DFT results

Task: estimate the DFT-r2SCAN result for Ag37Bi2 in P-3, No. 147.
Answer: rigidity modulus 22 GPa and Young's modulus (Y) 61 GPa

Task: estimate the DFT-r2SCAN result for CsTa16C8P4S8 in P-6m2.
Answer: rigidity modulus 33 GPa and Young's modulus (Y) 84 GPa